Calculations on tetragonal B2CSe (space group I-42d, No. 122) with PBEsol yield an E_onset (α = 10 μm⁻¹) of 3.832 eV, a 589 nm reflectivity of 27.73 %, a refractive index at 589 nm of 3.225, an extinction coefficient k at 589 nm of 0.008, a refractive index at 193 nm of 3.330 and an extinction coefficient k at 193 nm of 2.986. With PET-MAD-S 1.6 (machine-learned potential), we obtain for the point defect Hf_Ti[0] in triclinic Hf2Ti2N3 (space group P-1, No. 2) (35-atom cell, from the pure elements) a defect formation enthalpy ΔHf of 0.6 eV. With HSE06, we obtain for monoclinic Ni2GaS3 (space group Cc, No. 9) a computed bandgap of 0.0 eV. Calculations on monoclinic Si2CGe (space group C2, No. 5) with HSE06 (remark: doubtful: it includes the strain energy of another functional's geometry) yield an enthalpy of formation of 0.2 eV per atom. With r2SCAN+D3(BJ), we obtain for a sheet of SnTe2 (space group R-3m) (1 layer) (remark: doubtful: this method may have relaxed the cell to another structure than the given one) an electronic DOS in a window of about ±0.2 eV centered on the Fermi energy of 0.327 states/eV per atom. With HSE06, we obtain for cubic MoZn3 (space group Pm-3m, No. 221) an electronic DOS in a window of about ±0.2 eV centered on the Fermi energy of 0.176 states/eV per atom and an average Fermi velocity of 6.038 10⁵ m/s. With HSE06, we obtain for Ag2Fe2Rh8Al3Ga (space group I4/mmm) (remark: doubtful: it includes the strain energy of another functional's geometry) a ΔH_mix relative to AgFeRh4Al2 (P4/mmm) and AgFeRh4Ga2 (P4/mmm) of 4.106 meV atom⁻¹. Calculations on a (11-20) slab of rhombohedral RuCo2Ni (space group R3m, No. 160) (3.8 Å film) with PBEsol+DMFT yield a largest paramagnetic-state d-shell local moment at long times of 1.356 μB, a largest equal-time local magnetic moment of any d shell of 1.797 μB and a ratio of the quasiparticle effective mass to the band mass of 2.825. Calculations on trigonal Sr3Cu2Zn2As4 (space group P-3m1, No. 164) with r2SCAN+rVV10+SOC yield an electronic DOS in a window of about ±0.4 eV centered on the Fermi energy of 0.051 states/eV per atom. Calculations on the point defect Va_Ge[0] in cubic V6AlGe (space group Pm-3, No. 200) (32-atom cell) with r2SCAN yield an electronic DOS in a window of about ±0.4 eV centered on the Fermi energy of 1.248 states/eV per atom, a spin polarization around the Fermi energy of -9.49 %, a total magnetization of the cell of 9.53 μB and a highest spin moment of any atom of 0.440 μB. With vdW-DF-cx, we obtain for the point defect Va_As[0] (site 8 of 8) in monoclinic InGa7As8 (space group Pm, No. 6) (32-atom cell, from the pure elements) (remark: doubtful: it includes the strain energy of another functional's geometry) a defect formation enthalpy ΔHf of 2.9 eV. With PBEsol, we obtain for rhombohedral Co3Ga4 (space group R-3m, No. 166) a lattice parameter along the a axis of 3.998 angstrom and a lattice parameter c of 19.22 angstrom. With r2SCAN, we obtain for S substituting for Se (5-fold site) in La4MnOSe6 (space group P63mc) (1 in 12) a total magnetization of the cell of 10 μB and a highest spin moment of any atom of 4.392 μB. With LDA, we obtain for the point defect Va_Al[0] (site 2 of 3) in rhombohedral InGa3Al3P7 (space group R3m, No. 160) (42-atom cell) (remark: doubtful: the moment doesn't fit the electron count, so bands are partly filled on this k-mesh) a total magnetization of the cell of 1.375 μB and a highest spin moment of any atom of 0.317 μB. Calculations on orthorhombic KAuO2 (space group Cmcm, No. 63) with PBE0 yield a computed largest gap near EF of 3.999 eV and a computed energy separation between the highest filled and lowest empty states of 3.999 eV. With PBEsol+U, we obtain for the point defect Rh_Ni in 2H-BaNiO3 (space group P63/mmc, No. 194) (1 in 6) a total magnetization of the cell of 1 μB and a highest spin moment of any atom of 0.615 μB. With LDA, we obtain for a (001) film of ZrMnGe (about 14 Å thick (on the ordered crystal's own axes)) an electronic DOS in a window of about ±0.2 eV centered on the Fermi energy of 0.894 states/eV per atom, a spin polarization around the Fermi energy of 14.19 % and a highest spin moment of any atom of 1.082 μB. With r2SCAN, we obtain for a (010) slab of orthorhombic Nb2Co3Cu (space group Ama2, No. 40) (8.2 Å film) a computed bandgap of 0.0 eV. Calculations on the (010) surface of Y2ScZr3N6 (space group C2/m) (9.8 Å film) with PET-OMat-S (machine-learned potential) yield a surface energy γ of 2.0 J m-2. Calculations on the point defect Cu_Pt in MnP-type PtSi (25% Cu) with r2SCAN yield a lattice parameter along the a axis of 5.486 angstrom, a b lattice parameter of 3.585 angstrom, a lattice parameter c of 5.978 angstrom, an average distance from the impurity site to the 10 nearest atoms of 2.627 angstrom and a volume change per atom of -2.531 %. Calculations on Ca substituting for Mg (13-fold site) in Mg2Ga (space group P-62m) (1 in 18) with LDA (remark: doubtful: it includes the strain energy of another functional's geometry) yield a substitution energy of -0.9 eV. Calculations on a (001) slab of monoclinic Sr3Au2Ge2 (space group C2/m, No. 12) (7.2 Å film) with r2SCAN yield a computed bandgap of 0.0 eV. Calculations on the (11-20) surface of Fe3Ni5 (space group R3m) (4.9 Å film) with PBEsol yield a work function of 4.4 eV. Calculations on Sr4Ni4Sn2Si3Ge3 (space group Cm) with HSE06 (remark: doubtful: it includes the strain energy of another functional's geometry) yield a ΔH_mix relative to Sr2Ni2SnSi3 (Cm) and Sr2Ni2SnGe3 (Cm) of 0.017 meV atom⁻¹.